Computed values

Compound & Space group & expt. & Theory & Result \\
\hline
ScAlN$_2$ & P4/mmm & - & LDA & G$_{VRH}$ 187.3 GPa; Young's modulus E in the Hill approximation 446.2 GPa; C$_{11}$ 512.6 GPa; C$_{12}$ 76.37 GPa; C$_{13}$ 138.7 GPa \\
CoCu & R$\bar{3}$m & - & PET-OMat-S (machine-learned potential) & G$_{VRH}$ 70.31 GPa; Young's modulus E in the Hill approximation 185.2 GPa; relative energy E$_{rel}$ (reference: P$\bar{6}$m2 structure) -12.72 meV/atom; isotropic Poisson ratio (VRH) 0.317; longitudinal wave velocity of the polycrystalline aggregate 5.405 km s⁻¹; S-wave velocity of the polycrystalline material 2.796 km s⁻¹ \\
InGa$_3$Al$_2$N$_6$ & Cm & - & MACE-MPA-0 (machine-learned potential) & G$_{VRH}$ 96.22 GPa; Young's modulus E in the Hill approximation 241.1 GPa \\
Pb$_4$SSe$_3$ & Pmmm & - & MACE-MPA-0 (machine-learned potential) & G$_{VRH}$ 22.21 GPa; Young's modulus E in the Hill approximation 57.25 GPa \\
Zr$_2$Si$_3$C$_5$ & P3m1 & - & PET-OMat-S (machine-learned potential) & G$_{VRH}$ 49.88 GPa; Young's modulus E in the Hill approximation 135.8 GPa; C$_{11}$ 305.2 GPa; C$_{12}$ 82.14 GPa; C$_{13}$ 82.85 GPa; C$_{33}$ 365.6 GPa \\
ScBi$_2$AlO$_6$ & R3 & - & SevenNet-l3i5 (machine-learned potential) & G$_{VRH}$ 49.94 GPa; Young's modulus E in the Hill approximation 133.8 GPa; C$_{11}$ 239.1 GPa; C$_{12}$ 133.2 GPa; C$_{13}$ 99.38 GPa; C$_{33}$ 156.8 GPa \\
wurtzite GaSb & P6$_3$mc & GaSb (F-43m): shear modulus 34 GPa (polycrystal, 298 K); GaSb (cubic, F-43m): Young's modulus 76 GPa (298 K) & r²SCAN & G$_{VRH}$ 32.49 GPa; Young's modulus E in the Hill approximation 81.12 GPa; C$_{11}$ 99.77 GPa; C$_{12}$ 37.89 GPa; C$_{13}$ 21.47 GPa \\
diamond-cubic Ge & Fd$\bar{3}$m & shear modulus 54.8 GPa, Young's modulus 132 GPa, C11 129 GPa (cubic, single crystal, 298 K), C12 49.4 GPa (298 K), C44 67.1 GPa (diamond structure), Poisson's ratio 0.28 & GFN1-xTB (tight binding) & G$_{VRH}$ 33.27 GPa; Young's modulus E in the Hill approximation 86.06 GPa; C$_{11}$ 104.4 GPa; C$_{12}$ 51.96 GPa; C$_{44}$ 39.01 GPa; isotropic Poisson ratio (VRH) 0.293 \\